DFT results

| Compound | Space group | Method | Net magnetic moment [μB/atom] |
|---|---|---|---|
| monoclinic TiSe2S | P21/m, no. 11 | vdW-DF-cx | 0.00 |
| BeGa2GeN4 | Pc | r2SCAN meta-GGA | 0.00 |
| monoclinic Zn2Sn3O8 | C2/m, no. 12 | r2SCAN meta-GGA | 0.00 |
| Zr4BeB7 | P-6m2 | r2SCAN meta-GGA | 0.00 |
| trigonal AlSi6As | P3m1, no. 156 | r2SCAN meta-GGA | 0.00 |
| tetragonal TeI2 | P42/mnm, no. 136 | r2SCAN meta-GGA | 0.00 |
| Al2B3 | R-3m | DFT-LDA | 0.00 |
| Sr2MgSnO6 | Fm-3m | r2SCAN meta-GGA | 0.20 |